DFT results

When Ni₃Cu₂Al in P3̄m1 is calculated with DFT (r2SCAN), the current spin polarization P (majority minus minority) is 32 %, the smallest unscreened plasma frequency for any polarisation direction is 3.59 eV, the highest Drude plasma frequency along any direction is 4.05 eV, the electron mean free path–resistivity product λρ_0 is 13.6 10⁻¹⁶ Ω m², the minimum ρλ over the transport axes is 13.0 10⁻¹⁶ Ω m² and the resistivity × electron MFP, worst axis is 14.0 10⁻¹⁶ Ω m². We ran DFT (r2SCAN) on Cu3AsSe3S in Cm and found that its heat of formation is -0.2 eV per atom. When the point defect Bi_Ti in Ruddlesden-Popper Sr₂TiO₄ in I4/mmm is calculated with r2SCAN, against HSE06's band edges, the depth of the donor charge transition level from the CBM is 0.75 eV and the depth ΔE of the deepest defect level from the closer of Ec and Ev is 0.75 eV. We ran hybrid DFT (HSE06) on CaAl(HAsO4)(AsO4)·2H2O in P21 and found that its calculated bandgap is 5.9 eV. When tetragonal tungsten bronze Ba₃Nb₅O₁₅ is calculated with DFT (r2SCAN), the atomic volume is 14 Å3/atom. When Sr4Al6MoO16 in I-4m2 is calculated with hybrid DFT (HSE06), the calculated minimum direct band gap is 5.09 eV and the calculated band gap including spin-orbit coupling is 5.09 eV. When Na2Ge3P3 in C2/m is calculated with hybrid DFT (HSE06), the calculated minimum direct band gap is 2.07 eV and the calculated band gap including spin-orbit coupling is 1.71 eV. We ran r2SCAN+rVV10 on the (101) facet of roquesite (CuInS₂) and found that its E_surf is 0.7 J/m^2. We ran RPBE on the Fe₂MoAl(110) surface in Fm3̄m (remark: on (110), O next to Mo, H to Fe) and found that its dissociative adsorption barrier of gas-phase H₂O (RPBE) is 0.39 eV, its DFT-RPBE H₂O dissociation barrier relative to the adsorbed molecule is 0.68 eV and its RPBE transition-state energy for H₂O dissociation is 0.39 eV. We ran DFT (r2SCAN) on SrSbF₅ in Pbcm and found that its net spin moment is 0.0 μB/atom. When La₂B₄O₉ in P1̄ is calculated with hybrid DFT (HSE06), the calculated bandgap is 6.9 eV. When Ti3PbB in Pm-3m is calculated with DFT (r2SCAN), the bulk modulus K is 129 GPa. We ran r2SCANh on Ag₂Hf(PO₄)₂ in P3̄ and found that its atomic volume is 14 Å3/atom. We ran DFT (r2SCAN) on Ba₆Au₃Sb in P2₁/m and found that its volumetric mass density is 6.01 g/cm³, its energy relative to competing phases is 41 meV atom⁻¹, its cohesive energy per atom is 3.29 eV per atom and its electronic DOS g(EF) is 0.59 per eV per atom. When CaAgF₅ in P1̄ is calculated with DFT (r2SCAN), the net spin moment is 0.0 μB/atom. We ran r2SCAN+rVV10 on the TiSeCl(102) surface in P2₁/m and found that its electron work function is 5.1 eV.